DFT results

HSE06 run on Ba2TbSbO6 [Fm-3m], In replacing Tb, 1 in 4 finished: computed gap between filled and empty levels = 3.199 eV, net spin moment of the cell = 18 μB, largest spin moment on one atom = 5.870 μB
HISS run on orthorhombic barium orthosilicate, antimony incorporated on the silicon sublattice (Sb_Si), site fraction 1/4 finished: computed gap between filled and empty levels = 2.333 eV, net spin moment of the cell = 1 μB, largest spin moment on one atom = 0.244 μB
r2SCAN+rVV10 run on monoclinic TiSn3S5Se3 [Pm] finished: computed gap between filled and empty levels = 0.000 eV
r2SCAN run on ZrTi3Se8, sheet finished: computed gap between filled and empty levels = 0.025 eV
PBEsol run on InGa3PAs3 [R3m], Pb substituting for In, 1 in 4 finished: computed gap between filled and empty levels = 0.000 eV
rVV10 run on InSiTe3 [P-31m] finished: computed gap between filled and empty levels = 0.134 eV
LAK run on rhombohedral InAlO2 [R-3m] finished: computed gap between filled and empty levels = 0.037 eV
LDA run on PtSnS [Pca21], neutral Sn-on-Pt antisite, 24-atom cell finished: computed gap between filled and empty levels = 0.000 eV